Formula & Space group & Case & Functional & Remark & Result \\
\hline
pristine (010) facet of β-phase Ga$_2$O$_3$ & - & surface Ga atom (bonded to 4 O; 0.7 Å below the adsorbate-free surface's top heavy atom) beside reacted AsH3 (split into AsH2 (on Ga) and H (on O)), surface coverage 0.73 nm⁻² & r2SCAN on r2SCAN+rVV10 geometries & the surface is metastable, as it has a lower form; other products may be lower & ground-state partial charge on Ga from Bader analysis 1.87 e; final-state Bader charge of Ga, including the core-hole charge 2.23 e \\
Ti2AlC & P63/mmc & Ga on Al's site & DFT-r2SCAN & - & Ga Bader charge -1.14 e; atomic magnetic moment of gallium 0 μ_B; trace of the relaxation volume tensor -0.8 Å3; nearest Ga–Ti separation 2.87 Å; nearest Ga–Al separation 3.07 Å \\
Ga atom inserted into amorphous Hf$_{41}$Si$_{11}$N$_{48}$ & - & geometry-optimized from the largest cavities, site average & DFT-r2SCAN & a learned potential made the glass & Q$_B$(Ga), relaxed site 0.00 e; atomic volume of Ga at its relaxed site from Bader analysis 18.4 Å3; magnetic moment of Ga at its equilibrium site 0 μ_B; nearest-neighbor distance of Ga in the relaxed structure 2.02 Å \\
Pt & Fm-3m & Ga on Pt's site at the top of the slip by 1/6[11-2] on (111) & DFT-r2SCAN & - & gallium Bader net charge at the nearest site to the fault plane 1.01 e; nearest-neighbour distance of Ga at the site closest to the fault plane 2.718 Å; Bader charge on Ga in the bulk-like region far from the fault 1.03 e; shortest interatomic distance to Ga at a site far from the fault 2.745 Å; relaxation volume at a bulk-like site far from the fault plane -1.4 Å3 \\
alpha-Al2O3 & R-3c & Ga on Al's site next to La on Al's site, charge -2, atom: Ga with 6 O at 2.06 to 2.51 Å, part of the defect & DFT-r2SCAN & - & ground-state q$_{Bader}$(Ga) 0.81 e \\
tetragonal TiTaN$_2$ & I4$_1$/amd & vacancy-assisted gallium migration, ordered alloy, substitutional on the N site, paired with a N vacancy & DFT-r2SCAN & - & Bader charge on Ga at the saddle point -1.21 e; transition-state gallium magnetic moment 0 μ_B; V$_{rel}$ (saddle point) 15.5 Å3; nearest gallium-titanium distance at the transition state 2.32 Å; nearest gallium-tantalum distance at the transition state 2.37 Å; nearest gallium-nitrogen distance at the transition state 2.92 Å \\
zinc-blende GaAs & F-43m & C on As's site next to Ga on As's site, charge -1, atom: Ga with 4 Ga at 2.37 to 2.96 Å, part of the defect & DFT-r2SCAN & - & ground-state q$_{Bader}$(Ga) 0.00 e \\
GaN(0001), with OH on three in four of the top Ga atoms and H2O on the rest & - & surface Ga atom (bonded to 3 N, and to 2 F of the adsorbate; 1.8 Å below the adsorbate-free surface's top heavy atom) beside reacted MoF6 (turned into F6MoO (with O from the slab, on Ga)), coverage 0.95 per nm² & r2SCAN on r2SCAN+rVV10 geometries & the slab has an unscreened polarization field; the surface is metastable, as it has a lower form; other products may be lower & ground-state partial charge on Ga from Bader analysis 1.78 e; final-state Bader charge of Ga, including the core-hole charge 2.12 e \\